Formula; Symmetry; Case; Functional; Remark; Result
Pd₄Ni; I4/mmm; -; DFT-r2SCAN; -; "shear modulus 67 GPa; Young's modulus 179 GPa"
LuCaNaF₆; P3; -; DFT-r2SCAN; -; formation energy -4.1 eV per atom
Pd6Al; R-3m; -; DFT-r2SCAN; -; volume 15 Å³ per atom
LiCr3O8; C2/m; -; DFT-HSE06; -; net magnetic moment 0.0 μB per atom
InZnAgTe₃; C222₁; -; DFT-HSE06; -; calculated least direct gap 1.21 eV
RuSn2; I4/mcm; -; DFT-r2SCAN; -; "shear modulus 69 GPa; Young's modulus 177 GPa"
MgCd2ZnSe4; I-4; -; DFT-r2SCAN; -; electronic permittivity by r2SCAN 5.77
SrV2O5; Pmmn; (021) surface; r2SCAN+rVV10; -; surface energy 1.0 J/m²
Sn₂BeMgAs₄; I4̄; Clᵢ; r2SCAN+rVV10, against HSE06's band edges; -; "defect's donor level, below the conduction-band bottom 0.68 eV; defect's deepest level, from the nearer band edge 0.59 eV"
Hf₃Sc₂N₄ (101̄3) surface; P3̄m1; -; the study of adsorption in HSE06+D4 (starting from r2SCAN's structures); -; adsorption energy of H by HSE06+D4 -1.71 eV
Hf₂CrO₆; P1̄; -; r2SCAN+U; -; "largest atomic moment 1.87 μB; magnetisation 0.24 T; lead of parallel spins over the best other order 1 meV per magnetic atom"
Bi₂PtPd; P3̄m1; -; r2SCAN+rVV10; -; "density 13.28 g/cm³; energy above competing phases -7 meV/atom; cohesive energy 4.21 eV/atom; states at Fermi level 0.49 per eV per atom"
Sn₃Tl₃Gd₂ (100) surface; Pmmm; -; DFT-r2SCAN; -; surface energy 0.6 J/m²
PtBa₂; R3̄m; -; r2SCAN+rVV10; -; net magnetic moment 0.0 μB per atom
Al2SbAs; P-4m2; -; HSEsol; -; volume 26 Å³ per atom
TaW3; Immm; interstitial B; DFT-r2SCAN; -; "binding energy of one added B atom -1.35 eV; volume that one added B atom takes up 10.5 Å³; change of the cell's net moment with one B atom added 0.00 μB"
FeNi5Al2; Cmmm; -; DFT-r2SCAN; -; "largest atomic moment 2.92 μB; magnetisation 0.54 T; size of the spin polarisation at Fermi level 48 %; lead of parallel spins over the best other order 56 meV per magnetic atom"
AlFe₃Zr₂; P6₃/mmc; -; DFT-r2SCAN; -; "density 6.83 g/cm³; energy above competing phases -8 meV/atom; cohesive energy 5.14 eV/atom; states at Fermi level 0.57 per eV per atom"
Ti₁₅AlO₃₂; P4̄m2; -; r2SCANh; the magnetic order is undecided; net magnetic moment 0.0 μB per atom
InAuNi (011) surface; Imma; no spin; DFT-r2SCAN; -; surface energy 1.0 J/m²
Sb₃Te₂Se₂ (100) surface; C2/m; -; r2SCAN+rVV10; -; surface energy 0.3 J/m²
Nb₁₈Ti₅NiO₃₆; P3; -; r2SCAN+U; -; bulk modulus 163 GPa
CaTeO3; P21; (100) surface; DFT-r2SCAN; -; "semilocal electron affinity 2.51 eV; semilocal ionisation energy 6.10 eV"
In₅AgTe₈; P4̄2m; -; r2SCAN+rVV10; -; "binding energy of a hydrogen-like donor 9.6 meV; orbital radius of a hydrogen-like donor 59.6 Å; static permittivity that screens a point charge 12.5"